First-principles data

compound & case & method & remark & ⁶⁷Zn NMR quadrupolar coupling parameter C_Q [MHz] & quadrupolar asymmetry \\
\hline
amorphous InGaZnO4 (cooled at 270 K/ps) & Zn atom (bonded to 4 O at 1.91 to 2.11 Å), defect-free, quenched sample 5 & DFT-r2SCAN & such values missed their lab check; a learned potential made the glass & 24.1 & 0.43 \\